Compound, Symmetry, Method, Result
RbNbSe3, Cmc21, r²SCAN+rVV10, "electrons per atom (filled shells, Rb 4p) 6.0; band centre from the Fermi level (filled shells, Rb 4p) -10.97 eV; electrons per atom (filled shells, Nb 4d) 3.9; electrons per atom (filled shells, Se 4p) 4.5; band centre from the Fermi level (filled shells, Se 4p) -2.61 eV"
Co3Pt, Pmmn, r²SCAN, "electrons per atom (filled shells, Co 3d) 7.7; band centre from the Fermi level (filled shells, Co 3d) -2.70 eV; electrons per atom (filled shells, Pt 5d) 9.0; band centre from the Fermi level (filled shells, Pt 5d) -4.06 eV"